Simulation summary

At the HISS level, a threefold-coordinated Si atom with one dangling bond and three C neighbours, near the interface between SiO2 and 4H-SiC(1-100) (0.2 Å into the 4H-SiC from interface 1, total charge 0, reaction: Si• + HF → Si-F + H) (remark: one path at one site in one model; the released atom ends up bonded, not free; not checked against measurements) shows an energy change from the isolated neutral dangling bond and gaseous HF to the initial state of -0.31 eV.